With r²SCAN+U+rVV10, we obtain for Rb<sub>4</sub>Fe<sub>3</sub>Cl<sub>12</sub> in R-3m a mean atomic volume of 25 Å^3/atom.

Calculations on He<sub>2</sub>CoFeF<sub>6</sub> in P4/mmm with r²SCAN+U yield a formation energy per atom of -1.9 eV atom⁻¹.

With r2SCAN, we obtain for Cs<sub>3</sub>Ag<sub>3</sub>P<sub>2</sub> in P6<sub>3</sub>/mmc a crystallographic density D<sub>x</sub> of 4.89 g/cm^3, an energy relative to the most stable decomposition products of 101 meV/atom and an energy of cohesion of 2.49 eV atom⁻¹.

Calculations on MoBe2C2 in P63/mmc with PBE yield a crystallographic density D<sub>x</sub> of 5.63 g/cm^3, an energy relative to the most stable decomposition products of -4 meV/atom, an energy of cohesion of 6.09 eV atom⁻¹ and a DOS at E<sub>F</sub> of 0.11 per eV per atom.